MgCd2S3 (space group Cmc21) by r2SCAN → largest shear thickness coupling k2 6.0 %, largest clamped film e31f 0.47 C/m², largest harvesting figure 2.9 GPa
Ag<sub>2</sub>SiTe<sub>3</sub> (space group #36) by r2SCAN+rVV10 and r2SCAN → largest shear thickness coupling k2 0.2 %, largest clamped film e31f 0.09 C/m², largest harvesting figure 0.1 GPa
Ba<sub>2</sub>MoO<sub>5</sub> (space group #1) by r2SCAN → largest shear thickness coupling k2 0.9 %, largest clamped film e31f 0.15 C/m², largest harvesting figure 0.28 GPa
hexagonal barium bromide by r2SCAN+rVV10 and r2SCAN → largest shear thickness coupling k2 13.7 %, largest clamped film e31f 0.62 C/m², largest harvesting figure 4.5 GPa
LiSiON (space group #29) by r2SCAN → largest shear thickness coupling k2 3.4 %, largest clamped film e31f 0.48 C/m², largest harvesting figure 4.1 GPa
Cu3TaTeSe2S (space group Cm) by r2SCAN → largest shear thickness coupling k2 1.2 %, largest clamped film e31f 0.16 C/m², largest harvesting figure 0.4 GPa
europium aluminum borate (EuAl<sub>3</sub>(BO<sub>3</sub>)<sub>4</sub>) (space group #5) by r2SCAN and HSE06 → largest shear thickness coupling k2 18.5 %, largest clamped film e31f 2.35 C/m², largest harvesting figure 48.5 GPa
MgZnSe<sub>2</sub> (space group #31) by r2SCAN+rVV10 and r2SCAN → largest shear thickness coupling k2 2.1 %, largest clamped film e31f 0.29 C/m², largest harvesting figure 1.1 GPa